Computed values

With PBE0-D3(BJ) on r2SCAN+rVV10 geometries, we obtain for one Ne atom in a-SiOCN containing 11 at.% H (Si40O40N18C10H14 cell) (in the ring of 7 Si, 2 N and 5 O forming one cell's limiting constriction, whose centre lies 1.73 Å from the nearest atom of the undistorted network, shortest contact 2.31 Å for Ne···O) (remark: not checked against measurements; the glass is a bond-switching model) an overall permeation barrier along the optimal minimum-energy path (MEP) through the glass, referenced to the isolated gas species of 1.14 eV and an overall diffusion barrier along the optimal minimum-energy path (MEP) through the glass, referenced to the lowest-energy site of 1.22 eV.
With r2SCAN on r2SCAN+rVV10 geometries, we obtain for one Ne atom in amorphous SiO2 (low density) (closest guest–host pair Ne···O at 3.08 Å, in one cell's bottleneck centred 3.08 Å from the nearest atom of the glass without the guest) (remark: not checked against measurements; the glass is a bond-switching model; the barrier is only a lower bound for its path; a lower path may be missing; the top is approximate, as no saddle converged) an overall permeation barrier along the optimal minimum-energy path (MEP) through the glass, referenced to the isolated gas species of -0.03 eV and an overall diffusion barrier along the optimal minimum-energy path (MEP) through the glass, referenced to the lowest-energy site of 0.03 eV.
Calculations on one Ne atom in a-C:H network whose H atomic fraction is 36% (represented by C96H54) (site: one cell's bottleneck, ring: 21 C, center to nearest atom of undisturbed glass: 1.44 Å, shortest contact: Ne–H 1.91 Å) with rev-vdW-DF2 on r2SCAN+rVV10 geometries (remark: not checked against measurements; the glass is a bond-switching model) yield an overall permeation barrier along the optimal minimum-energy path (MEP) through the glass, referenced to the isolated gas species of 0.82 eV and an overall diffusion barrier along the optimal minimum-energy path (MEP) through the glass, referenced to the lowest-energy site of 0.94 eV.
Calculations on one CO2 molecule in porous OSG (SiCOH) with CH3/Si = 2/3 (Si27C18O45H54 cell) with r2SCAN+rVV10 (remark: not checked against measurements; the glass is a bond-switching model; in some cells the gas only turns or shifts at the saddle, or the top is approximate, as no saddle converged, or a lower path may be missing, or one of the path's saddles is unconfirmed, so the barrier may be too low) yield a median permeation barrier over 5 cells (highest point on the lowest-barrier path through the glass, relative to the free gas) of -0.20 eV, a permeation barrier including zero-point energy, from the gas phase to the top of the easiest path through the glass (median over 5 cells) of -0.19 eV, a median E_a for diffusion (highest transition state on the easiest route through the glass vs. the most stable site, n = 5 cells) of 0.21 eV and an activation energy for diffusion with ZPE correction (peak of the most favourable route through the glass, measured from the lowest-energy site, median across 5 cells) of 0.21 eV.
With r2SCAN on r2SCAN+rVV10 geometries, we obtain for one triplet O2 molecule in amorphous organosilicate dielectric (SiCOH) averaging 0.33 methyl groups per silicon atom (simulated as Si30C10O55H30) (remark: not checked against measurements; the glass is a bond-switching model; the search can miss sites where the gas takes an electron or reacts; in some cells what the saddle joins is unconfirmed, or the top is approximate, as no saddle converged) a median permeation barrier over 5 cells (highest point on the lowest-barrier path through the glass, relative to the free gas) of 0.47 eV and a median E_a for diffusion (highest transition state on the easiest route through the glass vs. the most stable site, n = 5 cells) of 0.55 eV.
With r2SCAN on r2SCAN+rVV10 geometries, we obtain for one N2 molecule in SiO2 glass with six Si atoms per OH group (represented by Si36O75H6) (closest guest–host pair N···O at 2.66 Å, in one cell's bottleneck centred 2.33 Å from the nearest atom of the glass without the guest) (remark: not checked against measurements; the glass is a bond-switching model) an overall permeation barrier along the optimal minimum-energy path (MEP) through the glass, referenced to the isolated gas species of 0.55 eV and an overall diffusion barrier along the optimal minimum-energy path (MEP) through the glass, referenced to the lowest-energy site of 0.64 eV.
With r2SCAN on r2SCAN+rVV10 geometries, we obtain for one NO molecule in amorphous silicon oxycarbide with 9% C and no H (modelled as Si42C10O64) (remark: not checked against measurements; the glass is a bond-switching model; the search can miss sites where the gas takes an electron or reacts; in some cells what the saddle joins is unconfirmed, or the top is approximate, as no saddle converged, or the barrier is only a lower bound for its path) a median permeation barrier over 5 cells (highest point on the lowest-barrier path through the glass, relative to the free gas) of 0.51 eV and a median E_a for diffusion (highest transition state on the easiest route through the glass vs. the most stable site, n = 5 cells) of 0.65 eV.
With r2SCAN+rVV10, we obtain for one H2O molecule in non-crystalline SiOₓ of composition x = 1.75 (Si40O70 cell) (in the ring of 7 Si and 6 O forming one cell's limiting constriction, whose centre lies 1.98 Å from the nearest atom of the undistorted network, shortest contact 1.80 Å for H···O) (remark: not checked against measurements; the glass is a bond-switching model) an overall permeation barrier along the optimal minimum-energy path (MEP) through the glass, referenced to the isolated gas species of 0.32 eV, an overall diffusion barrier along the optimal minimum-energy path (MEP) through the glass, referenced to the lowest-energy site of 0.93 eV and a ZPE correction to the permeation barrier of 0.11 eV.
Calculations on one CO2 molecule in amorphous SiC:H with a hydrogen content of 42 at.% (simulation cell Si40C44H60) (closest guest–host pair O···H at 2.07 Å, in one cell's bottleneck centred 1.45 Å from the nearest atom of the glass without the guest) with PBE0-D3(BJ) on r2SCAN+rVV10 geometries (remark: not checked against measurements; the glass is a bond-switching model; for the intact gas, which may also react with the glass; the barrier is only a lower bound for its path) yield an overall permeation barrier along the optimal minimum-energy path (MEP) through the glass, referenced to the isolated gas species of 1.64 eV and an overall diffusion barrier along the optimal minimum-energy path (MEP) through the glass, referenced to the lowest-energy site of 2.03 eV.
Calculations on one H2 molecule in a-HfSiO4 (in the ring of 4 Hf, 2 Si and 6 O forming one cell's limiting constriction, whose centre lies 2 Å from the nearest atom of the undistorted network, shortest contact 2.10 Å for H···O) with rev-vdW-DF2 on r2SCAN+rVV10 geometries (remark: not checked against measurements; a learned potential made the glass) yield an overall permeation barrier along the optimal minimum-energy path (MEP) through the glass, referenced to the isolated gas species of 0.47 eV and an overall diffusion barrier along the optimal minimum-energy path (MEP) through the glass, referenced to the lowest-energy site of 0.66 eV.
With r2SCAN on r2SCAN+rVV10 geometries, we obtain for one H2 molecule in OSG network (SiCOH) of composition Si22C22O33H66 with as many CH3 groups as silicon atoms (closest guest–host pair H···H at 2.26 Å, in one cell's bottleneck centred 2.13 Å from the nearest atom of the glass without the guest) (remark: not checked against measurements; the glass is a bond-switching model) an overall permeation barrier along the optimal minimum-energy path (MEP) through the glass, referenced to the isolated gas species of 0.21 eV and an overall diffusion barrier along the optimal minimum-energy path (MEP) through the glass, referenced to the lowest-energy site of 0.24 eV.
With rev-vdW-DF2 on r2SCAN+rVV10 geometries, we obtain for one triplet O2 molecule in BPSG (Si28B6P4O75 model, Si:B:P = 14:3:2) (at one cell's bottleneck, in a ring of 5 Si, 1 B, 1 P and 7 O atoms, centred 2.21 Å from the nearest atom of the undisturbed glass, closest contact O to B 2.46 Å) (remark: not checked against measurements; the glass is a bond-switching model; the search can miss sites where the gas takes an electron or reacts) an overall permeation barrier along the optimal minimum-energy path (MEP) through the glass, referenced to the isolated gas species of 0.51 eV and an overall diffusion barrier along the optimal minimum-energy path (MEP) through the glass, referenced to the lowest-energy site of 0.74 eV.
Calculations on one NO molecule in glassy phosphosilicate network of composition Si32P4O74 with 0.125 P atoms per Si (at the bottleneck of one cell, ring of 12 Si, 1 P and 13 O atoms, centered 2.22 Å from the nearest atom of the unperturbed glass, shortest contact O–O 2.51 Å) with r2SCAN on r2SCAN+rVV10 geometries (remark: not checked against measurements; the glass is a bond-switching model; the search can miss sites where the gas takes an electron or reacts) yield an overall permeation barrier along the optimal minimum-energy path (MEP) through the glass, referenced to the isolated gas species of 0.79 eV and an overall diffusion barrier along the optimal minimum-energy path (MEP) through the glass, referenced to the lowest-energy site of 0.92 eV.
Calculations on one Xe atom in non-crystalline sp² BN (at the diffusion-path bottleneck for a single cell, surrounding ring of 8 B and 8 N, nearest atom of the undisturbed glass 2.3 Å from the centre, closest gas–glass pair Xe–B at 2.69 Å) with r2SCAN+rVV10 (remark: not checked against measurements; the glass is a bond-switching model) yield an overall permeation barrier along the optimal minimum-energy path (MEP) through the glass, referenced to the isolated gas species of 4.32 eV, an overall diffusion barrier along the optimal minimum-energy path (MEP) through the glass, referenced to the lowest-energy site of 3.55 eV and a ZPE correction to the permeation barrier of 0.02 eV.
Calculations on one Ne atom in Si36N22C28H54 model of a-SiCN:H at 39 at% H (closest guest–host pair Ne···H at 2.19 Å, in one cell's bottleneck centred 1.96 Å from the nearest atom of the glass without the guest) with r2SCAN on r2SCAN+rVV10 geometries (remark: not checked against measurements; the glass is a bond-switching model) yield an overall permeation barrier along the optimal minimum-energy path (MEP) through the glass, referenced to the isolated gas species of 0.20 eV and an overall diffusion barrier along the optimal minimum-energy path (MEP) through the glass, referenced to the lowest-energy site of 0.24 eV.
Calculations on one H2 molecule in hydrogenated amorphous silicon, with 10% H (modelled as H12Si108) (at one cell's bottleneck, in a ring of 8 Si atoms, centred 1.19 Å from the nearest atom of the undisturbed glass, closest contact H to H 1.62 Å) with rev-vdW-DF2 on r2SCAN+rVV10 geometries (remark: not checked against measurements; a learned potential made the glass; for the intact gas, which may also react with the glass) yield an overall permeation barrier along the optimal minimum-energy path (MEP) through the glass, referenced to the isolated gas species of 1.44 eV and an overall diffusion barrier along the optimal minimum-energy path (MEP) through the glass, referenced to the lowest-energy site of 1.61 eV.